We ran transition-state theory on ωB97M-V//r2SCAN+rVV10 on the reaction O-H* + ZnEt2 → O-ZnEt* + C2H6 (ZnEt2 = diethylzinc) at a full inhibitor layer of (dimethylamino)trimethylsilane (bound by SiMe3(NMe2) + H* → SiC3H9* + C2H7N; 2.8 per nm²) on a-SiO<sub>2</sub> slab with 4.1 surface OH per nm² (surface cell area 1.45 nm², p = 10 Pa) (remark: not checked against measurements; one patch of a glass that a learned potential made; the slab has a lower form; with estimated vibrations) and found that its Arrhenius activation energy of the reaction from the adsorbed state (250 °C) is 0.98 eV, its log10 of the rate constant of the reaction from the adsorbed state in s⁻¹ (250 °C) is 1.8, its log10 of the reverse rate constant in s⁻¹ (250 °C) is -6.2, its log10 of the rate constant of desorption of the gaseous product in s⁻¹ (250 °C) is 12.8 and its log10 of the reaction probability per collision (250 °C) is -10.2.